compound & symmetry & system & theory & remark & lowest eigenvalue of the saddle-point elastic dipole tensor relative to the orientation-averaged ground state (positive for lattice expansion) [eV] & second-largest eigenvalue of the migration dipole tensor P$_{sad}$ − ⟨P$_{gs}$⟩, ground state averaged over its orientations, positive sign for dilation [eV] & maximum eigenvalue of the elastic dipole difference P$_{saddle}$ − ⟨P$_{gs}$⟩, with ⟨ ⟩ the average over orientations (positive = expansive) [eV] \\
\hline
zinc-blende InP & F-43m & Ga migration by the interstitial mechanism, path: the lowest for long-range travel, charge +1 & r2SCAN meta-GGA & this method missed its lab check & -5.4 & 4.5 & 4.5 \\
3C-SiC & F-43m & P migration by the vacancy mechanism, path: the lowest for long-range travel, on Si's site, paired with a vacancy of Si, charge 0 & HSE06 hybrid DFT & a rival form or path lies close; not checked against measurements & 1.2 & 13.4 & 24.6 \\
θ-Al$_2$O$_3$ & - & $\mathrm{S_{i}}$ diffusion, path: the lowest for long-range travel along one line, charge -2 & r2SCAN meta-GGA & not checked against measurements & -15.8 & -0.3 & 16.7 \\
Au & Fm-3m & Mo migration by the vacancy mechanism, path: the lowest for long-range travel, on Au's site, paired with a vacancy of Au & DFT (PBEsol) & this method missed its lab check & 1.9 & 1.9 & 8.6 \\
cubic Y$_2$O$_3$ & Ia$\bar{3}$, No. 206 & $\mathrm{In_{i}}$ diffusion, path: the lowest for long-range travel, charge +3 & HSE06 hybrid DFT & not checked against measurements & -6.4 & 5.5 & 18.4 \\
C-type Sc$_2$O$_3$ & - & $\mathrm{Zn_{i}}$ diffusion, path: the lowest for long-range travel, charge +2 & DFT (PBEsol) & not checked against measurements & -1.5 & 8.4 & 10.1 \\
fcc Ni & - & $\mathrm{He_{i}}$ diffusion, path: the lowest for long-range travel & DFT (PBEsol) & the same calculation in RPBE missed its lab check & -1.0 & -0.5 & 0.8 \\
tetragonal GeO$_2$ & - & $\mathrm{Au_{i}}$ diffusion, path: the lowest for long-range travel along one line, charge +3 & r2SCAN meta-GGA & not checked against measurements & -26.8 & 10.1 & 10.1 \\
cubic GaP & - & $\mathrm{Ti_{i}}$ diffusion, path: the lowest for long-range travel, charge +1 & r2SCAN meta-GGA & not checked against measurements & 1.9 & 6.1 & 8.8 \\